We ran harmonic transition-state theory on r²SCAN+rVV10//rev-vdW-DF2 on the reaction RuOF4* → RuOF3* + F* on Ru(0001) (remark: the same calculation in rev-vdW-DF2 missed its lab check on barriers) and found that its log10 k<sub>f</sub>(200 °C) in s⁻¹ is 10.1, its log10 k<sub>f</sub>(300 °C) in s⁻¹ is 10.7, its log10 k<sub>f</sub>(400 °C) in s⁻¹ is 11.1, its log10 of the backward rate constant in site⁻¹ s⁻¹ at 300 °C and unit coverages is 5.9 and its log₁₀ of the surface reaction probability per collision from the gas phase at 300 °C is 0.0.